Calculated properties

[PBEsol] Mg2SnZnO4 [I4mm], (110) surface, 8.7 Å film: γ_surf = 0.20 J/m^2
[r²SCAN] Al2PAs [R3m]: conduction-band effective mass = 0.32 m_0
[PET-OMat-S (machine-learned potential)] NbNiAl2 [I-4m2]: bulk modulus = 135 GPa
[PBE] TiV2MoSi8 [Pmm2]: volume = 13.8 Å3/atom
[PBE] AgAl5 [C2/m], (100) surface, 7.1 Å film: work function Φ = 4.03 eV
[PBEsol] Cd3Hg5Zn2Te10 [P1]: average bond length from Hg to its 4 closest atoms = 2.816 angstrom
[PBEsol+D3(BJ)] BC8 germanium, (110) surface, film thickness: 7.3 Å, termination: H: ionization potential (IP) = 4.40 eV
[PBE] GeC3 [P-4m2], neutral C vacancy (next to 2 C), 32-atom cell: maximum host-atom displacement = 0.346 angstrom
[r²SCAN] PdTeSe [P3m1], neutral tellurium monovacancy, cell size N_atoms = 27: DOS within ~0.4 eV of E_F = 0.461 states/eV per atom
[HSE06@PBE] InGaSSe [P3m1], sheet, 2 layers: theoretical smallest direct gap = 1.952 eV
[PBE+D3(BJ)] α-stannous oxide [P4/nmm], sheet, 5-layer-thick film: energy of cleavage = 0.57 J/m^2
[PET-MAD-S 1.6+D3(BJ) (machine-learned potential)] chalcopyrite silver gallium diselenide, (110) surface, thickness t = 8.6 Å: γ_surf = 0.49 J/m^2
[PBE+D3(BJ)] trigonal elemental selenium [P3_221], neutral vacancy, relative to the pure elements, supercell of 27 atoms (remark: doubtful): formation energy E_f = 1.31 eV
[rev-vdW-DF2] Hf3S2Se2Te2 [C2/m], sheet, 1-layer-thick film: energy of cleavage = 0.25 J/m^2
[PBE] α-lithium metaaluminate [R-3m], (11-20) surface, thickness t = 7.0 Å: CBM depth below vacuum = 2.32 eV
[HSE06@PBE] SnGeO4 [I4_1md], (110) surface, thickness t = 7.0 Å: ionization potential (IP) = 9.26 eV
[HSE06@PBE] TaNbMo2O11 [R3m], sheet, 2 layers (remark: doubtful): ionization potential (IP) = 9.91 eV
[LDA] NbW2 [Fmmm], (010) surface, thickness t = 9.1 Å: theoretical energy gap = 0.00 eV
[PBEsol] Nb2CrCo3 [P6_3/mmc]: DOS within ~0.4 eV of E_F = 1.237 states/eV per atom
[PET-OMat-S (machine-learned potential)] V3Al3BiSb2 [C2]: Hill-averaged shear modulus G_H = 76.10 GPa, Hill-averaged Young's modulus = 187.0 GPa, max. Γ phonon freq. (computed cell) = 321.8 cm-1, ΔH_mix relative to VAlBi (P3112) and VAlSb (P3112) = 7.551 meV atom⁻¹
[PBEsol] MoFeGa [I4mm] (remark: doubtful): volume = 12.9 Å3/atom
[rSCAN] Ge3Si5 [R3m], neutral silicon on the germanium site (site 1 of 3), 32-site supercell, μ_Ge at the Ge-rich limit (remark: doubtful: it includes the strain energy of another functional's geometry): formation energy E_f = -0.08 eV
[PET-MAD-S 1.6 (machine-learned potential)] Al3GaP4 [P-43m]: volume = 20.5 Å3/atom
[PBEsol] Pd2Si (dipalladium silicide) [P-62m], (10-10) surface, thickness t = 11.1 Å (remark: doubtful: it includes the strain energy of another functional's geometry): γ_surf = 1.82 J/m^2
[PBE+D3] CdZnO2 [R3m], neutral Cd vacancy, 28-atom cell: M_tot per cell = 1.929 Bohr magnetons, highest spin moment of any atom = 0.255 Bohr magnetons
[LDA] Ba2AgAuBi2 [P-6m2]: cell parameter a = 4.852 angstrom
[PBEsol] Pt6SiGe2 [P-6]: heat of formation = -0.47 eV per atom
[PBEsol] Bi4TeSe [P-3m1]: DOS within ~0.4 eV of E_F = 0.464 states/eV per atom
[PBEsol] Ni2GaAl [Fm-3m]: volume = 11.8 Å3/atom
[SevenNet-l3i5+D3(BJ) (machine-learned potential)] β-YDS, neutral silicon monovacancy, relative to the pure elements, supercell of 33 atoms: formation energy E_f = 15.66 eV
[PBEsol] 2H-copper(I) gallium oxide [P6_3/mmc], neutral copper on the gallium site, cell size N_atoms = 32: mean radial shift ⟨Δr⟩ of the defect's first neighbours (negative if inward) = 0.034 angstrom, maximum host-atom displacement = 0.048 angstrom
[rVV10] Mn2SbPSe6 [R3], sheet, 1-layer-thick film: heat of formation = -0.12 eV per atom